First-principles data

rev-vdW-DF2 gives Cu in place of one Si atom 4.5 Å below the Si-terminated hexagonal MoSi2(10-11) surface a height of Cu relative to the top atomic plane of the clean surface of -4.57 Å, an off-center displacement of Cu of 0.05 Å, a shortest Cu–Si distance of 2.46 Å, a shortest Cu–Mo distance of 2.63 Å, an atoms-in-molecules (AIM) charge of copper of -0.22 e and a largest atomic displacement in the host lattice of 0.13 Å.
rev-vdW-DF2 gives a substitutional Cu impurity at a lattice site 5.2 Å beneath the (110) surface of Rh a height of Cu relative to the top atomic plane of the clean surface of -5.26 Å, an off-center displacement of Cu of 0.03 Å, a shortest Cu–Rh distance of 2.65 Å, an atoms-in-molecules (AIM) charge of copper of 0.22 e and a largest atomic displacement in the host lattice of 0.03 Å.
rev-vdW-DF2 gives Cu placed in a single Ti vacancy 1.3 Å below the γ-TiAl(110) surface with Al termination (Miller indices in the 4-atom cell setting) a height of Cu relative to the top atomic plane of the clean surface of -1.11 Å, an off-center displacement of Cu of 0.21 Å, a shortest Cu–Al distance of 2.63 Å, a shortest Cu–Ti distance of 2.80 Å, an atoms-in-molecules (AIM) charge of copper of -0.97 e and a largest atomic displacement in the host lattice of 0.12 Å.
rev-vdW-DF2 predicts that substitutional Cu on the Si site 3.5 Å below the Ni-terminated δ-Ni₂Si(100) surface (indexed with b < a < c) has a height of Cu relative to the top atomic plane of the clean surface of -3.75 Å, an off-center displacement of Cu of 0.23 Å, a shortest Cu–Ni distance of 2.36 Å, an atoms-in-molecules (AIM) charge of copper of 0.01 e and a largest atomic displacement in the host lattice of 0.26 Å.
rev-vdW-DF2 gives substitutional Cu on one Si site 4.5 Å below the Si-terminated IrSi(011) surface (indexed with b < a < c) a height of Cu relative to the top atomic plane of the clean surface of -4.53 Å, an off-center displacement of Cu of 0.19 Å, a shortest Cu–Ir distance of 2.51 Å, a shortest Cu–Si distance of 2.57 Å, an atoms-in-molecules (AIM) charge of copper of 0.14 e and a largest atomic displacement in the host lattice of 0.28 Å.
rev-vdW-DF2 predicts that a single Cu_Ir defect on a site 4.6 Å under the stepped (211) surface of Ir has a height of Cu relative to the top atomic plane of the clean surface of -4.60 Å, an off-center displacement of Cu of 0.01 Å, a shortest Cu–Ir distance of 2.70 Å, an atoms-in-molecules (AIM) charge of copper of 0.33 e and a largest atomic displacement in the host lattice of 0.03 Å.
rev-vdW-DF2 gives Ru/Si-terminated CsCl-type RuSi(110) with one Ru atom replaced by Cu at a depth of 4.2 Å a height of Cu relative to the top atomic plane of the clean surface of -4.24 Å, an off-center displacement of Cu of 0.00 Å, a shortest Cu–Si distance of 2.57 Å, a shortest Cu–Ru distance of 2.81 Å, an atoms-in-molecules (AIM) charge of copper of -0.01 e and a largest atomic displacement in the host lattice of 0.09 Å.
rev-vdW-DF2 gives Cu in place of one Ru atom 2.1 Å below the Al/Ru-terminated RuAl(110) surface a height of Cu relative to the top atomic plane of the clean surface of -2.12 Å, an off-center displacement of Cu of 0.01 Å, a shortest Cu–Al distance of 2.62 Å, a shortest Cu–Ru distance of 2.91 Å, an atoms-in-molecules (AIM) charge of copper of -0.63 e and a largest atomic displacement in the host lattice of 0.07 Å.
rev-vdW-DF2 gives Cu filling a single Rh vacancy 3.3 Å beneath the MnP-type RhSi(011) surface with Si termination (indexed with b < a < c) a height of Cu relative to the top atomic plane of the clean surface of -3.25 Å, an off-center displacement of Cu of 0.07 Å, a shortest Cu–Si distance of 2.46 Å, a shortest Cu–Rh distance of 2.77 Å, an atoms-in-molecules (AIM) charge of copper of -0.01 e and a largest atomic displacement in the host lattice of 0.13 Å.
rev-vdW-DF2 predicts that Mo(321) (stepped surface) with Cu on one top-plane Mo site (remark: run without spin, though it may be magnetic) has a height of Cu relative to the top atomic plane of the clean surface of -0.02 Å, an off-center displacement of Cu of 0.05 Å, a shortest Cu–Mo distance of 2.55 Å, an atoms-in-molecules (AIM) charge of copper of -0.40 e and a largest atomic displacement in the host lattice of 0.08 Å.
rev-vdW-DF2 gives Cu in place of one Ni atom in the top plane of the ferromagnetic Ni(100) surface a height of Cu relative to the top atomic plane of the clean surface of 0.12 Å, an off-center displacement of Cu of 0.12 Å, a shortest Cu–Ni distance of 2.49 Å, an atoms-in-molecules (AIM) charge of copper of 0.02 e, a change in the slab's magnetic moment of -0.9 μB and a largest atomic displacement in the host lattice of 0.02 Å.